First-principles data

1. Cu2O3Sr in Pmmn, -1.5% uniaxial strain along [001], other dimensions held: GGA-PBEsol (remark: without LO-TO splitting) highest phonon wavenumber at q = 0 (without LO–TO splitting) 620 cm-1
2. lead metaniobate in C2/m: evGW0@r2SCAN theoretical E_gap 4.39 eV
3. ZnSnO3 in C2/m: GGA-PBEsol conduction-band effective mass 0.17 mₑ
4. AgAlCaLa in P4mm, on the lattice of CaMgLaAg: r2SCAN+SOC (remark: doubtful) DOS near E_F (about ±0.2 eV) 0.657 states/eV per atom, average v_F 2.736 10⁵ m/s
5. Fe2Ni9Sn in Immm: PET-OMat-S (machine-learned potential) bulk modulus 175 GPa
6. MgLaCo2P2 in P-3m1: GGA-PBEsol (remark: without LO-TO splitting) highest phonon wavenumber at q = 0 (without LO–TO splitting) 406 cm-1
7. Al2As6Ga3Tl in P3m1: HISS mean atomic volume 23.6 A^3/atom
8. CdMgSTe in R3m, -1% biaxial strain in the (0001) plane: MS1 mean atomic volume 28.5 A^3/atom